First-principles data

DFT-r2SCAN run on CuAuTeSe₃ (P2₁/m, monoclinic) finished: Im ε_inter at ħω = 0.5 eV = 0.06, Im ε_inter at ħω = 0.75 eV = 1.8, Im ε_inter at ħω = 1 eV = 8.9, Im ε_inter at ħω = 1.25 eV = 18, Im ε_inter at ħω = 1.5 eV = 22, Im ε_inter at ħω = 2 eV = 15